{"compound": "amorphous InGaZnO4 (a-InGaZnO4)", "system": "O atom (neighbours Ga at 1.84 Å (which has 4 O), Ga at 1.89 Å (5 O), In at 2.14 Å (6 O)), pristine structure from quench run 7, 1 eV line broadening, absolute energy scale set by the measured peak of ZnO", "method": "r²SCAN with a full core hole", "remark": "not checked against measurements; a learned potential made the glass", "absolute height of the 1st of 3 peaks in the oxygen K-edge absorption spectrum [Mb]": 1.19, "O K-edge XAS peak cross-section (peak 2 of 3) [Mb]": 0.80, "O K-edge absorption cross section at the 3rd of 3 peaks [Mb]": 0.55}